First-principles data

amorphous Si3N4 with 4.3×10¹⁴ cm⁻² NH2 and 4.3×10¹⁴ cm⁻² NH, reaction N-H* + Y(MeCp)3 → N-Y(MeCp)2* + MeCpH (Y(MeCp)3 = tris(methylcyclopentadienyl)yttrium), cell footprint 1.16 nm², gas pressure set to 10 Pa
functional: transition-state theory on r²SCAN+rVV10
remark: this method missed its lab check on sticking probabilities; its edge-sharing tetrahedra may be unusually reactive; one patch of a glass that a learned potential made; the reference surface relaxed to a lower form; the slab has a lower form
Arrhenius activation energy of the reaction from the adsorbed state (250 °C): 1.08 eV
log10 of the prefactor of the reaction from the adsorbed state in s⁻¹ (250 °C): 13.1
log10 of the rate constant of the reaction from the adsorbed state in s⁻¹ (250 °C): 2.7
log10 of the reverse rate constant in s⁻¹ (250 °C): 8.0
log10 of the reaction probability per collision (250 °C): -3.8

pristine W(110), reaction MoOCl4 → MoOCl3* + Cl* at a full inhibitor layer of butanethiol (bound by BuSH → C4H9S* + ½ H2; 6.1 per nm²), less one molecule per cell,, cell footprint 1.48 nm², gas pressure set to 10 Pa
functional: transition-state theory on r²SCAN+rVV10
remark: not checked against measurements; from a constrained structure, not a true saddle; other bonds change too; the inhibitors move aside, over an unknown barrier; the reference layer relaxed to a lower form; with estimated vibrations
Arrhenius activation energy of the reaction from the adsorbed state (400 °C): 0.28 eV
log10 of the prefactor of the reaction from the adsorbed state in s⁻¹ (400 °C): 13.2
log10 of the rate constant of the reaction from the adsorbed state in s⁻¹ (400 °C): 11.1
log10 of the reverse rate constant in s⁻¹ (400 °C): 8.8
log10 of the forward rate per site in s⁻¹, ignoring the reverse reaction (400 °C): 4.1

pristine Ru(0001), reaction Hf(NMe2)4 → C8H23HfN4* + H* (by C-H scission; Hf(NMe2)4 = tetrakis(dimethylamido)hafnium) at a full inhibitor layer of butylsilane (bound by SiH3(nBu) → SiC4H10* + H2; 6.3 per nm²), less one molecule per cell,, cell footprint 1.57 nm², gas pressure set to 10 Pa
functional: transition-state theory on optB88-vdW//r²SCAN+rVV10
remark: not checked against measurements; a surface atom is drawn up, over an unknown barrier; from a constrained structure, not a true saddle; the reference layer relaxed to a lower form; with estimated vibrations
Arrhenius activation energy of the reaction from the adsorbed state (250 °C): 5.57 eV
log10 of the rate constant of the reaction from the adsorbed state in s⁻¹ (250 °C): -45.0
log10 of the reaction probability per collision (250 °C): -57.1

pristine Cu(100), reaction MoCl5 → MoCl4* + Cl* at a full inhibitor layer of aniline (bound by aniline → C6H6N* + ½ H2; 3.9 per nm²), cell footprint 1.01 nm², gas pressure set to 10 Pa
functional: transition-state theory on rev-vdW-DF2//r²SCAN+rVV10
remark: not checked against measurements; from a constrained structure, not a true saddle; the adsorbed precursor is ionized, so this holds only at about one per cell; the inhibitors move aside, over an unknown barrier; the top may be a constrained point on the way into the layer; with estimated vibrations
Arrhenius activation energy of the reaction from the adsorbed state (400 °C): 1.46 eV
log10 of the rate constant of the reaction from the adsorbed state in s⁻¹ (400 °C): 1.9
log10 of the forward rate per site in s⁻¹, ignoring the reverse reaction (400 °C): -4.4

distorted cubic TaN(100), bare, reaction Ta(NMe2)5 → Ta(NMe2)4* + NMe2* (Ta(NMe2)5 = pentakis(dimethylamido)tantalum), cell footprint 1.54 nm², gas pressure set to 10 Pa
functional: transition-state theory on r²SCAN+rVV10
remark: this method missed its lab check on sticking probabilities; a higher saddle may lie on the way; a structure isn't fully relaxed; the adsorbed molecule has a nearly broken bond; the ideal slab's distortion is peculiar to this cell; the saddle covers only part of the step; the saddle may be that of another motion
Arrhenius activation energy of the reaction from the adsorbed state (250 °C): 0.13 eV
log10 of the prefactor of the reaction from the adsorbed state in s⁻¹ (250 °C): 12.9
log10 of the rate constant of the reaction from the adsorbed state in s⁻¹ (250 °C): 11.6

clean TiN (100) facet, reaction Mo(cht)(CO)3 → C10H7MoO3* + H* (by C-H scission, on the surface's metal atoms; Mo(cht)(CO)3 = tricarbonyl(cycloheptatriene)molybdenum) at a full inhibitor layer of 3-hexyne (bound by hexyne → C6H9* + ½ H2; 2.8 per nm²), less one molecule per cell,, cell footprint 1.78 nm², gas pressure set to 10 Pa
functional: transition-state theory on optB88-vdW//r²SCAN+rVV10
remark: not checked against measurements; from a constrained structure, not a true saddle; its electronic state is in doubt; other bonds change too; with estimated vibrations
Arrhenius activation energy of the reaction from the adsorbed state (250 °C): 1.61 eV
log10 of the rate constant of the reaction from the adsorbed state in s⁻¹ (250 °C): -2.4

amorphous HfO2 with 6.7 OH per nm², reaction O-H* + HfCp(NMe2)3 → O-Hf(C5H5)(NMe2)2* + HNMe2 (HfCp(NMe2)3 = (cyclopentadienyl)tris(dimethylamido)hafnium) at a full inhibitor layer of acetic acid (bound by AcOH + OH* → C2H3O2* + H2O; 6.7 per nm²), less one molecule per cell,, 1.19 nm² cell, gas at 10 Pa
functional: transition-state theory on ωB97M-V//r²SCAN+rVV10
remark: not checked against measurements; a surface atom is drawn up, over an unknown barrier; from a constrained structure, not a true saddle; one patch of a glass that a learned potential made; the inhibitors move aside, over an unknown barrier; the top may be a constrained point on the way into the layer; with estimated vibrations
Arrhenius activation energy of the reaction from the adsorbed state (250 °C): 2.10 eV
log10 of the rate constant of the reaction from the adsorbed state in s⁻¹ (250 °C): -12.2
log10 of the reaction probability per collision (250 °C): -23.7

bare NiAl(110), reaction Hf(MeCp)2Me(OMe) → C14H19HfO* + H* (by C-H scission; Hf(MeCp)2Me(OMe) = methoxo(methyl)bis(methylcyclopentadienyl)hafnium), 0.92 nm² cell, gas at 10 Pa
functional: transition-state theory on optB88-vdW//r²SCAN+rVV10
remark: r2SCAN+rVV10 missed its lab check on sticking probabilities
Arrhenius activation energy of the reaction from the adsorbed state (250 °C): 1.04 eV
log10 of the rate constant of the reaction from the adsorbed state in s⁻¹ (250 °C): 2.7
log10 of the reverse rate constant in s⁻¹ (250 °C): 6.2
log10 of the reaction probability per collision (250 °C): -5.7

OH/H-terminated Si(100)-(2×1) (one of each per dimer, all OH on the same side of the dimer row), reaction Ru(dmbd)(CO)3 → Ru(dmbd)(CO)2* + CO (Ru(dmbd)(CO)3 = tricarbonyl(2,3-dimethylbutadiene)ruthenium), cell footprint 1.18 nm², gas pressure set to 10 Pa
functional: transition-state theory on HSE06-D3(BJ)//r²SCAN+rVV10
remark: r2SCAN+rVV10 missed its lab check on sticking probabilities; with estimated vibrations
Arrhenius activation energy of the reaction from the adsorbed state (250 °C): 1.74 eV
log10 of the rate constant of the reaction from the adsorbed state in s⁻¹ (250 °C): -3.6
log10 of the reverse rate constant in s⁻¹ (250 °C): 9.3
log10 of the reaction probability per collision (250 °C): -15.8

Si0.5Ge0.5(100) with OH on each dimer's Si and H on its Ge, on alternate sides of the row, reaction O-[C3H9Si]* + MoCl5 → O-MoCl4* + [C3H9Si]Cl at a full inhibitor layer of (dimethylamino)trimethylsilane (bound by SiMe3(NMe2) + H* → SiC3H9* + C2H7N; 3.3 per nm²), cell footprint 1.22 nm², gas pressure set to 10 Pa
functional: transition-state theory on rev-vdW-DF2//r²SCAN+rVV10
remark: not checked against measurements; a higher saddle may lie on the way; an electron may have moved between the precursor and the surface; from a constrained structure, not a true saddle; one random arrangement of the alloy; with estimated vibrations
Arrhenius activation energy of the reaction from the adsorbed state (400 °C): 3.81 eV
log10 of the rate constant of the reaction from the adsorbed state in s⁻¹ (400 °C): -15.7
log10 of the reaction probability per collision (400 °C): -28.2

a-SiO2 at 4.1 OH nm⁻² with surface-bound O-Co(C5H5)* from the CoCp2 + O-H* ligand-exchange step with cyclopentadiene elimination, reaction Co(C5H5)* + H2 → CoH* + CpH, cell footprint 1.45 nm², gas pressure set to 10 Pa
functional: transition-state theory on optB88-vdW//r²SCAN+rVV10
remark: not checked against measurements; a spin crossing wasn't calculated; one patch of a glass that a learned potential made; the precursor's own reaction is doubtful; the slab has a lower form
Arrhenius activation energy of the reaction from the adsorbed state (250 °C): 0.72 eV
log10 of the rate constant of the reaction from the adsorbed state in s⁻¹ (250 °C): 5.2
log10 of the reverse rate constant in s⁻¹ (250 °C): 11.8
log10 of the forward rate per site in s⁻¹, ignoring the reverse reaction (250 °C): 1.6

amorphous Ta2O5 surface with an OH density of 4.7 nm⁻², reaction C2H5O* + H2 → EtOH + H* at a full inhibitor layer of ethanol (bound by EtOH + OH* → C2H5O* + H2O; 4.7 per nm²), cell footprint 1.27 nm², gas pressure set to 10 Pa
functional: transition-state theory on rev-vdW-DF2//r²SCAN+rVV10
remark: r2SCAN+rVV10 missed its lab check on layers' densities and losses; a higher saddle may lie on the way; an unconfirmed saddle; one patch of a glass that a learned potential made; the slab has a lower form; with estimated vibrations
Arrhenius activation energy of the reaction from the adsorbed state (250 °C): 1.17 eV
log10 of the rate constant of the reaction from the adsorbed state in s⁻¹ (250 °C): 0.4
log10 of the reaction probability per collision (250 °C): -15.8

hydroxylated monoclinic ZrO2(-111), with 4.5 bridging OH per nm², carrying the product of O-H* + Ru(dmpd)2 → O-Ru(dmpd)* + Hdmpd, reaction Ru(dmpd)* + H2 → RuH(dmpd)* + H* (with that H on an atom that held the fragment), 1.33 nm² cell, gas at 10 Pa
functional: transition-state theory on r²SCAN+rVV10
remark: not checked against measurements; includes a rearrangement of the surface; the precursor's own reaction is doubtful
Arrhenius activation energy of the reaction from the adsorbed state (250 °C): 0.87 eV
log10 of the prefactor of the reaction from the adsorbed state in s⁻¹ (250 °C): 13.8
log10 of the rate constant of the reaction from the adsorbed state in s⁻¹ (250 °C): 5.4
log10 of the forward rate per site in s⁻¹, ignoring the reverse reaction (250 °C): -1.6

disordered RuO2 adlayer on Ru(0001) with surface OH coverage of 3.8 per nm² (model of native RuOx on Ru), reaction AlMe2(OiPr) → AlMe(OiPr)* + Me* (AlMe2(OiPr) = isopropoxodimethylaluminium), cell footprint 1.57 nm², gas pressure set to 10 Pa
functional: transition-state theory on r²SCAN+rVV10
remark: this method missed its lab check on sticking probabilities; a higher saddle may lie on the way; a lower, reacted state exists; a structure isn't fully relaxed; one patch of a glass that a learned potential made; the adsorbed molecule has a nearly broken bond; the reference surface relaxed to a lower form
Arrhenius activation energy of the reaction from the adsorbed state (250 °C): 0.14 eV
log10 of the prefactor of the reaction from the adsorbed state in s⁻¹ (250 °C): 13.0
log10 of the rate constant of the reaction from the adsorbed state in s⁻¹ (250 °C): 11.6
log10 of the forward rate per site in s⁻¹, ignoring the reverse reaction (250 °C): 4.3

amorphous WO3 with an OH density of 4.1 nm⁻², as a model of native W oxide, reaction Ru(tmm)(CO)3 → Ru(tmm)(CO)2* + CO (Ru(tmm)(CO)3 = tricarbonyl(trimethylenemethane)ruthenium) at a full inhibitor layer of 3-hexyne (bound by hexyne + H* → C6H11*; 2.7 per nm²), less one molecule per cell,, cell footprint 1.46 nm², gas pressure set to 10 Pa
functional: transition-state theory on r²SCAN+rVV10
remark: not checked against measurements; from a constrained structure, not a true saddle; one patch of a glass that a learned potential made; with estimated vibrations
Arrhenius activation energy of the reaction from the adsorbed state (250 °C): 1.93 eV
log10 of the prefactor of the reaction from the adsorbed state in s⁻¹ (250 °C): 13.0
log10 of the rate constant of the reaction from the adsorbed state in s⁻¹ (250 °C): -5.6
log10 of the reverse rate constant in s⁻¹ (250 °C): 7.8
log10 of the reaction probability per collision (250 °C): -17.3

bare Mo(110), reaction [C8H17O3P]H* + MoCl5 → [C8H17O3P]MoCl4* + HCl at a full inhibitor layer of octylphosphonic acid (bound by OctPO3H2 → PC8H18O3* + ½ H2; 5.9 per nm²), less one molecule per cell,, 1.54 nm² cell, gas at 10 Pa
functional: transition-state theory on optB88-vdW//r²SCAN+rVV10
remark: not checked against measurements; a higher saddle may lie on the way; each molecule is taken to wait as the bound ion; from a constrained structure, not a true saddle; the adsorbed precursor is ionized, so this holds only at about one per cell; the reference layer relaxed to a lower form; with estimated vibrations
Arrhenius activation energy of the reaction from the adsorbed state (400 °C): 1.71 eV
log10 of the rate constant of the reaction from the adsorbed state in s⁻¹ (400 °C): -0.8

GaN(0001) with three OH and one H2O per four surface Ga atoms, reaction O-H* + MoF6 → O-MoF5* + HF, cell footprint 1.05 nm², gas pressure set to 10 Pa
functional: transition-state theory on r²SCAN+rVV10
remark: this method missed its lab check on sticking probabilities; a higher saddle may lie on the way; includes a surface proton's move; the polar slab has an unscreened field; the slab has a lower form
Arrhenius activation energy of the reaction from the adsorbed state (250 °C): 0.60 eV
log10 of the prefactor of the reaction from the adsorbed state in s⁻¹ (250 °C): 13.8
log10 of the rate constant of the reaction from the adsorbed state in s⁻¹ (250 °C): 8.0

Cu2O(100) with 5.6 bridging OH per nm² (a model of copper's native oxide), carrying the product of Ru(C6H6)(chd) → C12H13Ru* + H* (by C-H scission, and then H2O leaves to the gas, taking the surface's OH with it), reaction Ru(chd)(C6H5)* + H2 → Ru(C6H5)(H2)* + chd (with the co-reactant's H-H bond parted), cell footprint 1.43 nm², gas pressure set to 10 Pa
functional: transition-state theory on rev-vdW-DF2//r²SCAN+rVV10
remark: not checked against measurements; a higher saddle may lie on the way; a lower path may exist; an unconfirmed saddle; the precursor's own reaction is doubtful; the saddle may be that of another motion; with estimated vibrations
Arrhenius activation energy of the reaction from the adsorbed state (250 °C): 1.28 eV
log10 of the rate constant of the reaction from the adsorbed state in s⁻¹ (250 °C): -0.2
log10 of the reverse rate constant in s⁻¹ (250 °C): 6.8
log10 of the reaction probability per collision (250 °C): -13.3

bare amorphous Al2O3, reaction Ru(dmbd)(CO)3 → RuC9H10O3* (in which its C bonds to the surface's O; Ru(dmbd)(CO)3 = tricarbonyl(2,3-dimethylbutadiene)ruthenium), 1.11 nm² cell, gas at 10 Pa
functional: transition-state theory on HSE06-D3(BJ)//r²SCAN+rVV10
remark: r2SCAN+rVV10 missed its lab check on sticking probabilities; one patch of a glass that a learned potential made
Arrhenius activation energy of the reaction from the adsorbed state (250 °C): 0.37 eV
log10 of the rate constant of the reaction from the adsorbed state in s⁻¹ (250 °C): 9.5
log10 of the reverse rate constant in s⁻¹ (250 °C): 7.2
log10 of the forward rate per site in s⁻¹, ignoring the reverse reaction (250 °C): 4.1

amorphous TiO2 with 4.1 OH per nm², carrying the product of O-H* + Ru(dmpd)2 → O-Ru(dmpd)* + Hdmpd, reaction Ru(dmpd)* + H2 → RuH(dmpd)* + H* (with that H on an atom that held the fragment), 1.46 nm² cell, gas at 10 Pa
functional: transition-state theory on optB88-vdW//r²SCAN+rVV10
remark: not checked against measurements; one patch of a glass that a learned potential made; the precursor's own reaction is doubtful
Arrhenius activation energy of the reaction from the adsorbed state (250 °C): 0.54 eV
log10 of the rate constant of the reaction from the adsorbed state in s⁻¹ (250 °C): 7.5
log10 of the reverse rate constant in s⁻¹ (250 °C): 7.0
log10 of the forward rate per site in s⁻¹, ignoring the reverse reaction (250 °C): 0.1

bare Co(0001), reaction CoCp(CO)2 → Co(C5H5)(CO)* + CO* (CoCp(CO)2 = dicarbonyl(cyclopentadienyl)cobalt) at a full inhibitor layer of aniline (bound by aniline → C6H6N* + ½ H2; 2.0 per nm²), less one molecule per cell,, 1.47 nm² cell, gas at 10 Pa
functional: transition-state theory on optB88-vdW//r²SCAN+rVV10
remark: not checked against measurements; from a constrained structure, not a true saddle; with estimated vibrations
Arrhenius activation energy of the reaction from the adsorbed state (250 °C): 0.06 eV
log10 of the rate constant of the reaction from the adsorbed state in s⁻¹ (250 °C): 12.5
log10 of the reverse rate constant in s⁻¹ (250 °C): 5.8
log10 of the reaction probability per collision (250 °C): 0.0

wurtzite-type CoO(0001) surface with a bridging OH coverage of 5.7 nm⁻² (model of the native oxide of Co), reaction Ru(EtCp)2 → C14H17Ru* + H* (by C-H scission, and then H2O leaves to the gas; Ru(EtCp)2 = bis(ethylcyclopentadienyl)ruthenium) at a full inhibitor layer of 3-hexyne (bound by hexyne + H* → C6H11*; 2.8 per nm²), less one molecule per cell,, cell footprint 1.40 nm², gas pressure set to 10 Pa
functional: transition-state theory on HSE06-D3(BJ)//r²SCAN+rVV10
remark: not checked against measurements; with estimated vibrations
Arrhenius activation energy of the reaction from the adsorbed state (250 °C): 1.38 eV
log10 of the rate constant of the reaction from the adsorbed state in s⁻¹ (250 °C): -1.2
log10 of the reverse rate constant in s⁻¹ (250 °C): 10.3
Arrhenius activation energy of desorption of the gaseous product (250 °C): 0.85 eV
log10 of the rate constant of desorption of the gaseous product in s⁻¹ (250 °C): 9.0
log10 of the reaction probability per collision (250 °C): -13.0